Calculated properties

Within HSE06, complex of one oxygen vacancy and 2 hydrogen atoms near the a-HfO2/a-In3GaZn2O8 interface (0.5 Å into the amorphous In3GaZn2O8 from interface 1) (remark: one site in one model; the glass itself may hold the carrier; the passivant doesn't stay bonded at the defect; a nearby site is lower; a lower state of another sort isn't counted; includes a wider rearrangement of the stack; this method missed its lab check) is found to have an E(+4/+2) − E_V, with E_V of amorphous In3GaZn2O8 of 1.51 eV. Within HSE06, an O vacancy with added S near the interface of amorphous Al2O3 on amorphous In3GaZn2O8 (0.4 Å into the amorphous Al2O3 from interface 1) (remark: one site in one model; this method missed its lab check) is found to have an E(+2/0) − E_V, with E_V of amorphous In3GaZn2O8 of 1.74 eV.